The etch step (*N)SiF3 + HF(g) → *NH + SiF4(g) (HF breaking the last Si-N back bond, with a neighbouring group of the surface as the proton's relay; once the site has reacted with 2 HF) on a-Si3N4 with 4.3 NH2/nm² and 4.3 NH/nm² (Si site with initial Si-F bond lengths of 1.58, 1.58 and 1.58 Å and Si-N of 1.67 Å, cleavage of the 1.67 Å bond, 1.16 nm² surface cell) was studied in rev-vdW-DF2//r2SCAN+rVV10 (remark: r2SCAN+rVV10 missed its lab check on barriers; a higher saddle may lie on the way; its edge-sharing tetrahedra may be unusually reactive; one patch of a glass that a learned potential made; one site of one small amorphous model; the surface is metastable, as it has a lower form), where its activation energy relative to an intermediate equals 2.45 eV and its saddle-point energy relative to the separated-reactant asymptote equals 1.53 eV.